DFT results

- gas-phase reaction TiCp2Cl2 + H2O → TiCpCl2(OH) + CpH: transition-state theory on CCSD(T)//PBE0-D3(BJ) (remark: not checked against measurements; the barrier from the reactants' complex may be much higher) decadic logarithm of the rate per molecule (s⁻¹) at T = 200 °C with 100 Pa of the co-reactant -9.7, decadic logarithm of the rate per molecule (s⁻¹) at T = 300 °C with 100 Pa of the co-reactant -7.5, decadic logarithm of the rate per molecule (s⁻¹) at T = 400 °C with 100 Pa of the co-reactant -5.9
- AlN(0001), with NH2 on three in four of the top Al atoms and NH3 on the rest, reaction N-H* + Ru(PhEt)(Et-chd) → N-Ru(PhEt)(Et-chd·H)* (Ru(PhEt)(Et-chd) = (1-ethyl-1,4-cyclohexadiene)(ethylbenzene)ruthenium), 1.00 nm² cell, gas at 10 Pa: transition-state theory on HSE06-D3(BJ)//r²SCAN+rVV10 (remark: r2SCAN+rVV10 missed its lab check on sticking probabilities; a lower path may exist; crowded by its periodic images; the polar slab has an unscreened field; with estimated vibrations) lg(k/s⁻¹) for the reaction starting from the adsorbed state, 250 °C -16.6